Calculated properties

| formula | space group | system | theory | remark | result | measured |
|---|---|---|---|---|---|---|
| Pb₃Se₂Te | Immm, #71 | - | DFT (PBEsol) | - | calculated smallest direct gap 0.203 eV | - |
| Hf₆O | P3̄1c, #163 | neutral H interstitial (Hᵢ), 42-atom host supercell, Hf-rich regime | AM05 | doubtful: it includes the strain energy of another functional's geometry | defect formation energy -0.45 eV | - |
| ordered Hf₀.₇₅Zr₀.₂₅S₁.₂₅Se₀.₇₅ | Pm, #6 | atomically thin sheet, 1 monolayer | r2SCAN+D3(BJ) | - | hole mass (harmonic mean over directions) 0.225 m_e | - |
| magnesium diselenite (MgSe₂O₅) | Pbcn, #60 | S on the Se site (S_{Se}), 1/8 substitution | DFT-LDA | - | calculated widest gap near the Fermi level 2.788 eV; calculated gap between filled and empty levels 2.788 eV | - |
| silicon (Si) | - | - | optB88-vdW | - | longitudinal speed of sound in a polycrystal 8.715 km/s; transverse speed of sound in a polycrystal 5.278 km/s; elastic Debye temperature 635.0 K | longitudinal speed of sound = 9 km/s (cubic), transverse speed of sound = 5.34 km/s, Debye temperature = 630 K (approximate, rounded value) |
| Al₄PdZn | I422, #97 | - | WC | doubtful: it includes the strain energy of another functional's geometry | energy of formation -0.28 eV/atom | - |
| GeSiTi(001) surface | C2/c, #15 | t_film = 10.9 Å | PET-OMAD-S (machine-learned potential) | - | surface energy 1.80 J/m2 | - |
| ordered Sn₀.₅Ge₀.₅Se₀.₇₅S₁.₂₅ | - | atomically thin sheet | PW91 | doubtful: it includes the strain energy of another functional's geometry | energy of mixing from SnGeSe4 and SnGeS4 as such sheets -1.030 meV/atom | - |